First-principles data

thallium vanadium fluoride TlVF6 (space group #166)
functional: hybrid DFT (HSE06)
theoretical Eg: 3.68 eV